At the r²SCAN+rVV10 level, Ca4BiSbN (I4mm) shows an imaginary part of the interband dielectric function at 3 eV of 3.1 and an imaginary part of the interband dielectric function at 5 eV of 8.4.
As measured, MnO (Fm-3m) has a bulk modulus of 148 GPa (halite, static compression). According to r²SCAN+U, B1 manganous oxide has a band gap pressure coefficient of 21.6 meV/GPa, a calculated band gap volume deformation potential of -3.47 eV, a calculated dE_g^dir/d ln V of -4.53 eV, a d ln M/d ln V of 0.13 and a B of 160 GPa.
At the DFT-HSE06 level, LiTlOs2O8 (C2/m) shows a calculated bandgap energy of 1.11 eV.
According to DFT-r2SCAN, BaLaNi2 (Amm2) has a 11 component of the elastic stiffness tensor in Voigt notation of 50.8 GPa, a 12 component of the elastic stiffness tensor in Voigt notation of 11.4 GPa, a 13 component of the elastic stiffness tensor in Voigt notation of 14.3 GPa, a 22 component of the elastic stiffness tensor in Voigt notation of 55.2 GPa, a 23 component of the elastic stiffness tensor in Voigt notation of 14.0 GPa and a 33 component of the elastic stiffness tensor in Voigt notation of 26.5 GPa.
At the DFT-r2SCAN level, Sr2Au4Ga3Si (P-4m2) shows a bulk elastic modulus of 80 GPa.
At the r²SCAN+rVV10 level, RbGa(NH2)4 (P4/n) shows an E above hull of 0.0 meV atom⁻¹, a cohesive energy of the solid of 3.43 eV/atom and a theoretical density of 2.79 g/cm³.
According to DFT-HSE06, Rb2NbOF5 (I4mm) has a calculated bandgap energy of 6.47 eV.
At the DFT-r2SCAN level, LaMgZnGa2 (I-4m2) shows an average La Bader charge of 1.43 e, an average Mg Bader charge of 1.48 e, an average Zn Bader charge of -0.43 e and an average Ga Bader charge of -1.24 e.
According to DFT-r2SCAN, Ir4Zn3Si (I4/mmm) has a shear modulus of elasticity of 110 GPa, an elastic modulus (E) of 287 GPa, a negative ratio of transverse to axial strain of 0.31, a theoretical density of 15.5 g/cm³, a B of 249 GPa and a universal anisotropy index A^U of 0.05.
At the DFT-r2SCAN level, lanthanum copper oxytelluride (P4/nmm) shows an electric field gradient Vzz at La of 10.5 ×10²¹ V/m², an EFG asymmetry (La) of 0.00, a magnitude of CQ(La) of 52.5 MHz, a highest-frequency La NQR line of 11.2 MHz, an electric field gradient Vzz at Cu of -0.50 ×10²¹ V/m² and an EFG asymmetry (Cu) of 0.00.
According to DFT-r2SCAN, NdMg3 (Fm-3m) has a L* of 80, a CIELAB red-green coordinate a* of -9, a CIELAB yellow-blue coordinate b* of 3 and a C* (CIELAB color) of 10.
According to r²SCAN+U, FeGa2F9 (P-3m1) has a VB1–VB2 splitting in the spin channel of the VBM of 0.21 eV.